formula; space group; system; method; remark; extrinsic diffusion activation energy (fixed vacancy concentration) [eV]
ScAl; Pm-3m; Mg migration by the vacancy mechanism, on Al's site, paired with a vacancy of Al; PBEsol on r²SCAN geometries; "the same calculation in r2SCAN missed its lab check; the whole cell distorts, so it may depend on the cell's size; an upper bound"; 2.73